DFT results

CNNbV in P3m1, trigonal by PBE -> lattice constant a 2.948 Å, lattice constant c 5.270 Å, density 7.113 g/cm³, mean distance to the nearest neighbour 2.121 Å, shortest distance from Nb to its first shell of neighbours 2.186 Å, longest distance from Nb to its first shell of neighbours 2.212 Å